DFT results

CCSD(T) on pairs of molecules (with Hartree-Fock, MP2 and D4 for the rest) gives CON₆ (Pnma) a CCSD(T) lattice energy of 68.4 kJ mol⁻¹.